Computed values

SiH4 adsorbed on bare Mo(110) (coverage 0.89 per nm², intact) was studied in vdW-DF2 (remark: partly dissociated, with a bond stretched by over 18%; at best metastable, as a reacted form is lower in r2SCAN+rVV10), where its shortest adsorbate–surface Si–Mo distance equals 2.58 Å.